Calculations on Cu at the Pt position in BaPtTe (P6_3/mmc) (1 in 8) with DFT (r2SCAN) yield a calculated E_gap (HOMO-LUMO) of 0.000 eV.
Calculations on Re at the Ge position (site 1 of 3) in triclinic CaGe2O5 (1 in 8) with mBEEF yield a calculated E_gap (HOMO-LUMO) of 1.072 eV.
Calculations on a neutral Na antisite on the La site in NaSr2LaS4 (P2/m) (32-atom cell) with MN15 yield a calculated E_gap (HOMO-LUMO) of 0.000 eV.
Calculations on Si substituting for N in Li7AuN2 (Cmmm) (1 in 12) with hybrid DFT (HSE06) yield a calculated E_gap (HOMO-LUMO) of 0.000 eV.
Calculations on Ca2GaGeAs (P2_1/m) with DFT (r2SCAN) yield a calculated E_gap (HOMO-LUMO) of 0.049 eV.
With DFT (r2SCAN), we obtain for S substituting for O (next to 1 Mn and 2 Ti) in TiMnO4 (P21/c) (1 in 24) a calculated E_gap (HOMO-LUMO) of 0.365 eV.
Calculations on Zr substituting for Ta in Ba3CoTa2O9 (P-3m1) (1 in 4) with HSEsol yield a calculated E_gap (HOMO-LUMO) of 0.000 eV, a net μ_spin per cell of 7 μB and a largest atomic spin magnetic moment of 3.007 μB.
Calculations on a neutral W antisite on the Mn site in VWMoMn (F-43m) (32-atom cell) with DFT-PBEsol (remark: doubtful: the moment doesn't fit the electron count, so bands are partly filled on this k-mesh) yield a calculated E_gap (HOMO-LUMO) of 0.000 eV.
With GFN1-xTB (tight binding), we obtain for the neutral Mo vacancy (site 4 of 4) in ordered MoS1.25Se0.75 (P3m1) (36-atom cell) (remark: doubtful: it relaxed to a cell whose proportions differ from the given one's by over 8%) a calculated E_gap (HOMO-LUMO) of 0.000 eV.
Calculations on Br at the Se position (next to 6 Bi) in Bi5SbSe2Te7 (P1) (1 in 4) with DFT (LDA) yield a calculated E_gap (HOMO-LUMO) of 0.000 eV.
Calculations on a neutral Ga interstitial in ordered In0.5Ga0.5BP2 (Amm2) (32-atom cell) with hybrid DFT (HSE06) yield a calculated E_gap (HOMO-LUMO) of 0.000 eV.
With DFT-PBEsol, we obtain for Sb substituting for Te in CuHg2GaTe4 (I-42m) (1 in 16) a calculated E_gap (HOMO-LUMO) of 0.000 eV.
Calculations on a neutral Sb-on-Al antisite in In3AlAs2Sb2 (Amm2) (32-atom cell) with PBEsol+D3(BJ) yield a calculated E_gap (HOMO-LUMO) of 0.000 eV.
With GFN1-xTB (tight binding), we obtain for the neutral Ge vacancy (site 4 of 5) in Ge5Si (P2_1) (24-atom cell) a calculated E_gap (HOMO-LUMO) of 0.000 eV.
With hybrid DFT (HSE06), we obtain for Pb at the In position (site 3 of 3) in ordered In0.5Al0.5P0.5Sb0.5 (Pmm2) (1 in 6) a calculated E_gap (HOMO-LUMO) of 0.000 eV.
Calculations on ZrI3 (P6_3/mcm) with vdW-DF3-opt1 yield a calculated E_gap (HOMO-LUMO) of 0.000 eV.